First-principles data

We ran rSCAN on 312 MAX phase Ti3C2Ge and found that its calculated Eg is 0.00 eV. In the lab, it shows a band gap of 0 eV (MAX phase, a metal, no gap).

We ran AM05 on Cu2GaAlO4 [P-3m1, #164] (remark: doubtful) and found that its reciprocal of the direction-averaged inverse hole effective mass is 1.880 mₑ.

When Al6PAs5 [Pm, #6] ((001) in-plane biaxial strain of -4.5%) is calculated with GGA-PBEsol, the CBM effective mass is 0.29 mₑ.

We ran revPBE+D3 on a 2D sheet of PbBi2Se4 and found that its in-plane ⟨Y2D⟩ is 80.00 N/m.

When GeSi7 [R3m, #160] (-3% uniaxial strain parallel to [0001]) is calculated with GGA-PBEsol, the average transverse strain is 0.578 %.

When RuCoIrPtSi8 [Pmm2] (+1.2% biaxial strain in the (001) plane) is calculated with GGA-PBEsol, the lattice parameter a is 3.901 Å, the b-axis length is 6.003 Å, the c-axis length is 7.492 Å, the density ρ is 7.307 g cm⁻³, the average nearest-neighbour interatomic distance is 2.365 Å and the smallest first-neighbour distance of platinum is 2.493 Å.

When Mg2ZnO3 [P-6m2, #187] ((0001) in-plane biaxial strain of -0.5%) is calculated with mBJ, the reciprocal of the direction-averaged inverse hole effective mass is 2.622 mₑ.

We ran PET-MAD-S 1.6 (machine-learned potential) on hexagonal close-packed Pb and found that its Hill shear modulus is 5.54 GPa, its Young's modulus (Voigt–Reuss–Hill average) is 15.90 GPa, its elastic modulus C11 is 54.01 GPa, its elastic modulus C12 is 40.09 GPa, its elastic modulus C13 is 31.91 GPa and its elastic modulus C33 is 58.68 GPa. When Pb (Fm-3m) is measured, the shear modulus is 5.4 GPa (approximate) and the Young's modulus is 16 GPa (thin rod).

We ran r2SCAN+rVV10 on ScGeBi3Se7 [P3m1, #156] (sheared by +5.4% between the [0001] and [11-20] axes) and found that its elastic strain energy is 3.735 meV atom⁻¹ and its shear stress σs is 0.741 GPa.

When cubic SrRuO3 [Pm-3m] is calculated with GGA-PBE, the ΔEf is -1.75 eV/atom.

When Sr3HfTi2O9 [P4/mmm] is calculated with r2SCAN meta-GGA, the CBM effective mass is 0.68 mₑ.

When HfCu5 [F-43m] (at 10 GPa) is calculated with GGA-PBE, the lattice parameter a is 6.736 Å, the density ρ is 10.78 g cm⁻³, the average nearest-neighbour interatomic distance is 2.511 Å and the mean radius of the first coordination shell around the copper site is 2.558 Å.

We ran PBE0@PBE on LiBiO3 [R-3c, #167] and found that its calculated Eg is 2.38 eV. In the lab, LiBiO3 (Pccn) shows an optical gap of 1.7 eV (diffuse reflectance).

When SrZrPd2As2 [R3m, #160] is calculated with PET-OMat-S (machine-learned potential), the elastic modulus C44 is 15.87 GPa, the isotropic Poisson ratio (VRH) is 0.353, the longitudinal wave velocity of the polycrystalline aggregate is 3.942 km s⁻¹, the isotropic aggregate VS is 1.877 km s⁻¹ and the θD from elastic constants is 222.6 K.

When Na2CO3 [C2/m, #12] is calculated with PBE+D3, the ΔEf is -1.86 eV/atom. Experiment gives Na2CO3 (C2/m) a formation enthalpy of -1130.7 kJ/mol (298.15 K).

We ran RPBE on Be5ZnO6 [Cm, #8] and found that its CBM effective mass is 0.56 mₑ.